Compound; Symmetry; Method; Remark; Volume per atom [Å3/atom]
Hf₄SiC₂; Cmcm; vdW-DF3-opt2; -; 15.3
Fe3Co2Ni; P3m1; PET-OMat-S (machine-learned potential); not the ground state; 10.9
Co₃TaTi₂; P4/mmm; r²SCAN; -; 13.1
ordered W₀.₄Mo₀.₆S₀.₄Se₁.₆; Cm; r²SCAN+D3(BJ)-ATM; -; 20.3